harmonic transition-state theory on RPBE//rev-vdW-DF2 run on elementary step *Al(CH3)2 + *MoF6 → *Al(CH3)2F + *MoF5 on the Mo(110) surface (remark: an adsorbed state has a lower form, perhaps behind a barrier; only an estimate, as no saddle converged) finished: log10 of the forward rate constant in s⁻¹ (200 °C, per site at unit coverages) = 11.9, log10 of the forward rate constant in s⁻¹ (300 °C, per site at unit coverages) = 11.9, log10 of the forward rate constant in s⁻¹ (400 °C, per site at unit coverages) = 11.9
harmonic transition-state theory on r²SCAN+rVV10//rev-vdW-DF2 run on loss of one H atom from adsorbed CHCHCHCHC to the Ru(10-11) surface, leaving CCHCHCHC* and H* (remark: the same calculation in rev-vdW-DF2 missed its lab check on barriers) finished: log10 of the forward rate constant in s⁻¹ (200 °C) = 10.0, log10 of the forward rate constant in s⁻¹ (300 °C) = 10.6, log10 of the forward rate constant in s⁻¹ (400 °C) = 11.1, log10 of the backward rate constant in s⁻¹ (300 °C, per site at unit coverages) = 6.6
harmonic transition-state theory on rev-vdW-DF2 run on the reaction cyclo[CCHCHCHCH]* → CHCHCHCHC* on Rh(111) (remark: this method missed its lab check on barriers) finished: log10 of the forward rate constant in s⁻¹ (200 °C) = 4.3, log10 of the forward rate constant in s⁻¹ (300 °C) = 5.8, log10 of the forward rate constant in s⁻¹ (400 °C) = 6.9, log10 of the backward rate constant in s⁻¹ (300 °C) = 0.9
harmonic transition-state theory on optB88-vdW//rev-vdW-DF2 run on H transfer from adsorbed cyclo[CH2CH2CH2CHCHCH] to the Ir(111) surface to form adsorbed chd, chd: 1,3-cyclohexadiene (remark: the same calculation in rev-vdW-DF2 missed its lab check on barriers) finished: log10 of the forward rate constant in s⁻¹ (200 °C) = 6.7, log10 of the forward rate constant in s⁻¹ (300 °C) = 7.8, log10 of the forward rate constant in s⁻¹ (400 °C) = 8.5, log10 of the backward rate constant in s⁻¹ (300 °C, per site at unit coverages) = 5.4